Computed values

* polar orthorhombic (Pca21) ZrO2 with Ga on 6.25% of the cation sites and compensating vacancies on 1.56% of the O sites, (001) film at -1% biaxial strain, one quasi-random Zr30Ga2O63 cell, uniform polarization reversal with oxygen crossing the cation planes, through Pbcm: DFT (LDA) (remark: not checked against measurements) ferroelectric switching energy barrier 119.8 meV per formula unit, E_reversed − E_initial (dopants fixed in place) 11.1 meV per formula unit, Ps = ΔP/2 along the c axis 71.5 μC/cm2
* Pca21 HfO2 with N replacing 3.12% of the anions and F replacing 3.12% of the anions, unstressed, Hf32O60N2F2 simulation cell, uniform polarization switching through a tetragonal intermediate structure: DFT-r2SCAN (remark: not checked against measurements; the tetragonal structure is distorted) ferroelectric switching energy barrier 84.8 meV per formula unit, E_reversed − E_initial (dopants fixed in place) -0.1 meV per formula unit, Ps = ΔP/2 along the c axis 49.5 μC/cm2
* polar orthorhombic (Pca21) ZrO2 with Ge on 3.12% of the cation sites and Ti on 3.12% of the cation sites, stress-free, one quasi-random Zr30GeTiO64 cell, uniform polarization reversal through the tetragonal structure: DFT-r2SCAN (remark: not checked against measurements) ferroelectric switching energy barrier 24.7 meV per formula unit, E_reversed − E_initial (dopants fixed in place) 5.1 meV per formula unit, Ps = ΔP/2 along the c axis 45.1 μC/cm2
* wurtzite ZnO with 8.33% Na and 8.33% Y on the cation sublattice, zero stress, single Zn40Na4Y4O48 SQS, homogeneous polarization switching via the nonpolar h-BN-like phase: r2SCAN+rVV10 (remark: not checked against measurements) ferroelectric switching energy barrier 61.0 meV per formula unit, E_reversed − E_initial (dopants fixed in place) 0.9 meV per formula unit, Ps = ΔP/2 along the c axis 72.7 μC/cm2
* Pca2₁ Hf0.5Zr0.5O2, (101) film under -1% biaxial strain, one quasirandom Hf16Zr16O64 supercell, lowest of the unconstrained polarization-reversal paths found, 32 f.u. reversed: r2SCAN+rVV10 (remark: not checked against measurements) ferroelectric switching energy barrier 52.4 meV per formula unit
* wurtzite AlN with 8.33% Y on the cation sublattice, film orientation (0001), biaxial strain 0%, one Al44Y4N48 SQS, switching path: uniform, via layered hexagonal: HSE06 on r2SCAN+rVV10 geometries (remark: not checked against measurements) ferroelectric switching energy barrier 401.5 meV per formula unit
* Ce-doped polar orthorhombic HfO2 (Pca2₁) with Ce on 6.25% of cation sites, (001) film under +3% biaxial strain, one quasirandom Hf30Ce2O64 supercell, lowest of the unconstrained polarization-reversal paths found, 32 f.u. reversed: DFT (LDA) (remark: not checked against measurements; the path passes a structure below both polar states; its saddle is one of uniform reversal) ferroelectric switching energy barrier 12.0 meV per formula unit
* wurtzite ZnO with 25% Mn on the cation sublattice, zero stress, single Zn36Mn12O48 SQS, homogeneous polarization switching via the nonpolar h-BN-like phase: r2SCAN+rVV10 (remark: not checked against measurements; an electronic state is unsure; a structure has almost no gap, so the k-mesh may be too coarse) ferroelectric switching energy barrier 80.7 meV per formula unit, E_reversed − E_initial (dopants fixed in place) 0.1 meV per formula unit
* S-for-anion substituted Pca21 Hf0.5Zr0.5O2, 6.25% of the anion sites, zero stress, single Hf16Zr16O60S4 SQS, lowest-energy unconstrained switching path found, 32 f.u. reversed: r2SCAN+rVV10 (remark: not checked against measurements; the path passes a structure below both polar states) ferroelectric switching energy barrier 19.5 meV per formula unit
* wurtzite AlN with 8.33% Mg and 8.33% Zr on the cation sublattice, (0001) film under -1% biaxial strain, one quasirandom Al40Mg4Zr4N48 supercell, lowest of the unconstrained polarization-reversal paths found, 48 f.u. reversed: DFT (LDA) (remark: not checked against measurements) ferroelectric switching energy barrier 85.2 meV per formula unit
* Ce-doped polar orthorhombic HfO2 (Pca2₁) with Ce on 12.5% of cation sites, (111) film with εxx = εyy = -2% in the film plane, one Hf28Ce4O64 SQS supercell, all polar units switched together via the tetragonal phase: HSE06 on r2SCAN+rVV10 geometries (remark: not checked against measurements; the tetragonal structure is distorted) ferroelectric switching energy barrier 38.7 meV per formula unit
* polar Pca2₁ phase of ZrO2 with 3.12 cat.% Zn and 3.12 cat.% Mo, zero stress, single Zr30ZnMoO64 SQS, lowest-energy unconstrained switching path found, 32 f.u. reversed: HSE06 on r2SCAN+rVV10 geometries (remark: not checked against measurements) ferroelectric switching energy barrier 11.2 meV per formula unit
* wurtzite AlN with 16.7% Mg and 16.7% Hf on the cation sublattice, (0001) film under -2% biaxial strain, one quasirandom Al32Mg8Hf8N48 supercell, lowest of the unconstrained polarization-reversal paths found, 48 f.u. reversed: DFT-PBEsol (remark: not checked against measurements) ferroelectric switching energy barrier 67.0 meV per formula unit
* wurtzite ZnO with 4.17% Na and 4.17% In on the cation sublattice, zero stress, single Zn44Na2In2O48 SQS, homogeneous polarization switching via the nonpolar h-BN-like phase: DFT-r2SCAN (remark: not checked against measurements) ferroelectric switching energy barrier 95.9 meV per formula unit, E_reversed − E_initial (dopants fixed in place) 3.2 meV per formula unit, Ps = ΔP/2 along the c axis 82.3 μC/cm2
* Hf0.75Zr0.25O2:Ba (Pca2₁, 3.12% cation-site substitution, 1.56% of O sites vacant for charge balance), stress-free cell, one SQS of composition Hf23Zr8BaO63, uniform +P to -P reversal, polar ↔ spacer layers: HSE06 on r2SCAN+rVV10 geometries (remark: not checked against measurements; may be too low, as this method's own top may lie elsewhere; another path to the same state is lower) ferroelectric switching energy barrier 54.3 meV per formula unit
* Si-doped polar orthorhombic (Pca2_1) Hf0.5Zr0.5O2 with Si on 3.12% of the cation sites and uncompensated vacancies on 3.12% of the O sites, cell relaxed to zero stress, single Zr16Hf15SiO62 SQS, all units switched together through Pbcm, oxygen penetrating the cation planes: DFT-r2SCAN (remark: not checked against measurements) ferroelectric switching energy barrier 150.4 meV per formula unit, E_reversed − E_initial (dopants fixed in place) 30.0 meV per formula unit, Ps = ΔP/2 along the c axis 70.0 μC/cm2
* HfO2:La (Pca2₁, 12.5% cation-site substitution, 3.12% of O sites vacant for charge balance), (111) film, 0% biaxial strain, Hf28La4O62 SQS cell, homogeneous polarization switching via Pbcm with O crossing the cation planes: DFT-r2SCAN (remark: not checked against measurements; includes an atom's hop to another site) ferroelectric switching energy barrier 191.4 meV per formula unit, E_reversed − E_initial (dopants fixed in place) 52.8 meV per formula unit, Ps = ΔP/2 along the c axis 74.6 μC/cm2
* hexagonal wurtzite Al0.67Sc0.33N with 2.08% anion-site As doping, zero stress, single Al32Sc16N47As SQS, lowest-energy unconstrained switching path found, 48 f.u. reversed: r2SCAN+rVV10 (remark: not checked against measurements) ferroelectric switching energy barrier 58.8 meV per formula unit
* wurtzite AlN with 37.5% Mg and 12.5% Mo on the cation sublattice, zero stress, single Al24Mg18Mo6N48 SQS, lowest-energy unconstrained switching path found, 48 f.u. reversed: HSE06 on r2SCAN+rVV10 geometries (remark: not checked against measurements; an electronic state is unsure; a structure has almost no gap, so the k-mesh may be too coarse; the saddle is unconfirmed; a structure wasn't relaxed in its final electronic state; sensitive to the k-mesh or electronic state) ferroelectric switching energy barrier 36.9 meV per formula unit
* Pca2₁ ZrO2, (011) orientation, -2% biaxial strain, uniform P reversal, SA pathway (O across the cation planes) via Pbcm: HSE06 on r2SCAN+rVV10 geometries (remark: not checked against measurements) ferroelectric switching energy barrier 156.6 meV per formula unit
* Zr-doped wurtzite Al0.75Sc0.25N with Zr on 6.25% of cation sites and charge-compensating vacancies on 2.08% of cation sites, (0001) film under 0% biaxial strain, one quasirandom Al32Sc12Zr3N48 supercell, lowest of the unconstrained polarization-reversal paths found, 48 f.u. reversed: r2SCAN+rVV10 (remark: not checked against measurements) ferroelectric switching energy barrier 57.1 meV per formula unit
* ZrO2:Lu (Pca2₁, 6.25% cation-site substitution, 1.56% of O sites vacant for charge balance), (111) film with εxx = εyy = 0% in the film plane, one Zr30Lu2O63 SQS supercell, all polar units switched together via the tetragonal phase: r2SCAN+rVV10 (remark: not checked against measurements) ferroelectric switching energy barrier 31.1 meV per formula unit, E_reversed − E_initial (dopants fixed in place) 8.7 meV per formula unit, Ps = ΔP/2 along the c axis 48.8 μC/cm2, OOP spontaneous polarization 28.4 μC/cm2
* Ti-doped polar orthorhombic Hf0.5Zr0.5O2 (Pca2₁) with Ti on 12.5% of cation sites, (001) film under 0% biaxial strain, one quasirandom Hf14Zr14Ti4O64 supercell, lowest of the unconstrained polarization-reversal paths found, 32 f.u. reversed: r2SCAN+rVV10 (remark: not checked against measurements) ferroelectric switching energy barrier 32.7 meV per formula unit
* Hf0.5Zr0.5O2:Mg (Pca2₁, 6.25% cation-site substitution, 3.12% of O sites vacant for charge balance), (111) film under -2% biaxial strain, one quasirandom Hf15Zr15Mg2O62 supercell, lowest of the unconstrained polarization-reversal paths found, 32 f.u. reversed: DFT-PBEsol (remark: not checked against measurements) ferroelectric switching energy barrier 16.3 meV per formula unit
* polar Pca2₁ phase of ZrO2 with 6.25 cat.% Ge and 6.25 cat.% Sn, cell relaxed to zero stress, single Zr28Ge2Sn2O64 SQS, all units switched together through Pbcm, oxygen penetrating the cation planes: DFT-PBEsol (remark: not checked against measurements) ferroelectric switching energy barrier 142.9 meV per formula unit, E_reversed − E_initial (dopants fixed in place) 0.1 meV per formula unit, Ps = ΔP/2 along the c axis 79.8 μC/cm2
* Ti-doped wurtzite Zn0.67Mg0.33O with Ti on 4.17% of cation sites and charge-compensating vacancies on 4.17% of cation sites, zero stress, single Zn28Mg16Ti2O48 SQS, lowest-energy unconstrained switching path found, 48 f.u. reversed: HSE06 on r2SCAN+rVV10 geometries (remark: not checked against measurements) ferroelectric switching energy barrier 14.8 meV per formula unit
* ZrO2:In (Pca2₁, 6.25% cation-site substitution, 1.56% of O sites vacant for charge balance), (111) film with εxx = εyy = +2% in the film plane, one Zr30In2O63 SQS supercell, all polar units switched together via the tetragonal phase: DFT-PBEsol (remark: not checked against measurements; probably an upper bound) ferroelectric switching energy barrier 21.3 meV per formula unit
* wurtzite BeO with 33.3% Zn on the cation sublattice, zero stress, single Be32Zn16O48 SQS, homogeneous polarization switching via the nonpolar h-BN-like phase: DFT (LDA) (remark: not checked against measurements) ferroelectric switching energy barrier 280.9 meV per formula unit, E_reversed − E_initial (dopants fixed in place) 0.9 meV per formula unit
* wurtzite ZnO with Al on 8.33% of the cation sites and compensating vacancies on 4.17% of the cation sites, stress-free, one quasi-random Zn42Al4O48 cell, uniform polarization reversal through the layered hexagonal structure: DFT-r2SCAN (remark: not checked against measurements) ferroelectric switching energy barrier 93.3 meV per formula unit, E_reversed − E_initial (dopants fixed in place) 0.1 meV per formula unit
* wurtzite AlN with 8.33% Ca and 8.33% Zr on the cation sublattice, (0001) film under -1% biaxial strain, one quasirandom Al40Ca4Zr4N48 supercell, lowest of the unconstrained polarization-reversal paths found, 48 f.u. reversed: DFT (LDA) (remark: not checked against measurements) ferroelectric switching energy barrier 74.6 meV per formula unit
* polar orthorhombic (Pca21) HfO2 with Y on 6.25% of the cation sites and compensating vacancies on 1.56% of the O sites, (001) film at -1% biaxial strain, one quasi-random Hf30Y2O63 cell, uniform polarization reversal with oxygen crossing the cation planes, through Pbcm: DFT-r2SCAN (remark: not checked against measurements) ferroelectric switching energy barrier 173.1 meV per formula unit, E_reversed − E_initial (dopants fixed in place) 3.0 meV per formula unit, Ps = ΔP/2 along the c axis 67.9 μC/cm2
* wurtzite GaN with 12.5% Be and 12.5% Hf on the cation sublattice, zero stress, single Ga36Be6Hf6N48 SQS, homogeneous polarization switching via the nonpolar h-BN-like phase: DFT-PBEsol (remark: not checked against measurements) ferroelectric switching energy barrier 309.2 meV per formula unit, E_reversed − E_initial (dopants fixed in place) -1.1 meV per formula unit, Ps = ΔP/2 along the c axis 126.9 μC/cm2